1. AlInN2 [Cm]: GGA-PBEsol (remark: doubtful) electron effective mass 0.19 m_e
2. trigonal K3NaCr2O8, +3% [0001] uniaxial strain: GGA-PBEsol (remark: doubtful) electron effective mass 4.88 m_e
3. cubic CeO2, ε_biax = -2% in the (111) plane: GGA-PBEsol (remark: doubtful) electron effective mass 3.30 m_e
4. GaB2N2P [P3m1, no. 156], at a pressure of 15 GPa: TASK electron effective mass 0.38 m_e